crystal  case  method  remark  core-level O 1s binding-energy shift (relative to its element's mean in the defect-free film) [eV]
amorphous Ga-Zn oxide (Ga:Zn = 2:1)  O atom (neighbours Ga at 1.81 Å (which has 4 O), Zn at 1.93 Å (4 O), Ga at 1.93 Å (5 O); 3.43 Å from the defect) at an O vacancy (charge +2; the missing O was bonded to 2 Ga and 1 Zn; nearest metals Ga at 1.9 Å, Ga at 2.0 Å, Zn at 2.0 Å, Zn at 3.2 Å and Ga at 3.3 Å)  LAK ΔSCF on r2SCAN geometries  not checked against measurements; a learned potential made the glass; includes a lasting rearrangement of the glass; without the cell's charged background, about 0.2 eV higher per unit of positive charge  -0.46